Calculated properties

| formula | system | theory | remark | O K-edge onset energy (σ = 0.25 Mb) [eV] | absorption-weighted mean photon energy ⟨E⟩ at the O K edge from 528 to 548 eV [eV] | O K-edge NEXAFS peak position (1st of 2) [eV] | O K-edge absorption peak energy (2nd of 2 peaks) [eV] |
|---|---|---|---|---|---|---|---|
| amorphous In-Ga-O with In:Ga = 1:2 | O atom (neighbours Ga at 1.82 Å (which has 4 O), Ga at 1.96 Å (3 O), In at 2.10 Å (5 O); 2.35 Å from the defect) at an O vacancy (charge 0; the missing O was bonded to 1 In and 2 Ga; nearest metals Ga at 1.5 Å, In at 1.9 Å, Ga at 2.4 Å, In at 3.2 Å and Ga at 3.6 Å), broadened by 1 eV, energy scale aligned to the experimental peak of ZnO | LAK with a full core hole on r2SCAN geometries | such values missed their lab check; a learned potential made the glass | 531.83 | 538.51 | 533.6 | 537.1 |